Calculated properties

Compound  Case  Theory  Remark  Result
gas-phase adduct of RhCl(PF3)2 with CH4 preceding oxidative addition to form RhH(CH3)Cl(PF3)2  singlet spin state  PBE0-D3(BJ)//ωB97X-D3(BJ)  not checked against measurements  298 K enthalpy referenced to the isolated reactants -42.2 kJ/mol
InP  interstitial magnesium atom (Mg_i), in the lowest-energy configuration along its migration path  r²SCAN  this method missed its lab check  elastic dipole P at charge +2, Fermi level at the valence band maximum, with P_ij = P δ_ij (positive for expansion of the host) 8.3 eV
bare amorphous InGaZnO4 substrate  -  r²SCAN on r²SCAN+rVV10 geometries  one small patch, and a learned potential made the glass  ε_∞,zz at the centre of a thin slab (z along the slab normal) 4.2
wurtzite GaN(0001) capacitor with short-circuited Ag(111) electrodes  MFM stack with abrupt interfaces, single-domain FE of 8 cation layers, FCC silver strained to the FE lattice, first layer at the contact with P directed away from the metal  r²SCAN+rVV10  not checked against measurements  out-of-plane polar off-centering of cations relative to anions in cation plane 1 0.63 Å; out-of-plane polar off-centering of cations relative to anions in cation plane 2 0.62 Å; out-of-plane polar off-centering of cations relative to anions in cation plane 3 0.62 Å; out-of-plane polar off-centering of cations relative to anions in cation plane 4 0.62 Å; out-of-plane polar off-centering of cations relative to anions in cation plane 5 0.62 Å; out-of-plane polar off-centering of cations relative to anions in cation plane 6 0.62 Å